First-principles data

crystal & symmetry & case & functional & remark & magnetic moment per atom [μ_B/atom] \\
\hline
CsVS$_2$ & C2/c & - & PBEsol+SOC & - & 0.1 \\
Fe$_2$Pt$_3$Ni & C2/m & - & r2SCAN+rVV10 & - & 1.5 \\
Mn2PtGe & P4/mmm & -1.2% uniaxial strain along [100] & HSE06 & - & 2.1 \\
PtPdCo$_4$ & F$\bar{4}$3m & - & r2SCAN & - & 1.4 \\
Co$_2$NiRu$_5$ & I4/mmm & - & PBEsol & - & 0.2 \\
ScV$_3$O$_4$Br$_4$ & Fmm2 & - & rVV10 & - & 0.5 \\
CoNiCuIn & Pmmm & - & optB86b-vdW & - & 0.2 \\
NiPt5Fe2 & I4/mmm & - & BEEF-vdW & - & 1.1 \\
NiRu3Co4 & C222 & - & PBEsol & - & 0.5 \\
Cs$_2$NiF$_5$ & P4/mmm & -3.6% uniaxial deformation along [001], cell otherwise fixed & PBEsol & - & 0.0 \\
RuPt$_3$Ni$_2$ & P3m1 & - & r2SCAN+SOC & - & 0.4 \\
Cu$_2$SnSiO$_6$ & Pmm2 & [100]–[010] shear strain: +0.75% & PBEsol & not the ground state; doubtful: it relaxed to a cell whose proportions differ from the given one's by over 8% & 0.2 \\
YbNi$_4$Zn & F$\bar{4}$3m & at the lattice parameters of YbNi$_4$Au & LDA & doubtful; 4f moments left out & 0.0 \\
RuAgBi2O6 & R3 & - & r2SCAN & - & 0.3 \\
monoclinic LiMnO$_2$ & - & - & PBEsol & not the ground state & 1.0 \\
MnGa$_2$ & P4/mmm & - & LDA & - & 0.4 \\